DFT results

r²SCAN run on Sc6AlGaO2 (Fmmm), ε_[010] = -1%, uniaxial finished: atomic volume = 17 A^3/atom